First-principles data

HISS predicts that NbFe4Pd (space group #216) (remark: doubtful: the run may have ended in a false, metastable or unconverged electronic or spin state) has a near-Fermi-level density of states (DOS, window half-width ≈ 0.4 eV) of 0.482 states/eV per atom, a spin polarisation of the electronic states near the Fermi level of -28.11 % and a maximum local spin moment of 2.993 Bohr magnetons.

r2SCAN+rVV10 gives a neutral vacancy on the Te sublattice (VTe) (site 2 of 2) in Pt3S2Se2Te2 (space group #8) (supercell of 36 atoms) a near-Fermi-level density of states (DOS, window half-width ≈ 0.4 eV) of 0.279 states/eV per atom.

HSE06 predicts that a neutral vacancy on the Sr sublattice (VSr) in Sr2RuGaN (space group #123) (supercell of 30 atoms) has a near-Fermi-level density of states (DOS, window half-width ≈ 0.4 eV) of 0.395 states/eV per atom.

BEEF-vdW gives Sc4Rh2CoPd (space group C2/m) a near-Fermi-level density of states (DOS, window half-width ≈ 0.4 eV) of 0.604 states/eV per atom.

r2SCAN+D3(BJ) gives Hf2TaSe6 (space group #148) a near-Fermi-level density of states (DOS, window half-width ≈ 0.4 eV) of 0.383 states/eV per atom.

r2SCAN gives a neutral Ag-on-Mg antisite in Ca4MgAg3 (space group P4/mmm) (32-atom cell) a near-Fermi-level density of states (DOS, window half-width ≈ 0.4 eV) of 0.689 states/eV per atom.

rev-vdW-DF2 gives a neutral vacancy on the Zn sublattice (VZn) (site 1 of 3) in Sr4Zn3Ga (space group #25) (supercell of 32 atoms) a near-Fermi-level density of states (DOS, window half-width ≈ 0.4 eV) of 0.815 states/eV per atom.

HISS gives a neutral Pt vacancy in Pt2Cu3 (space group P42/m) (40-atom cell) a near-Fermi-level density of states (DOS, window half-width ≈ 0.4 eV) of 0.303 states/eV per atom.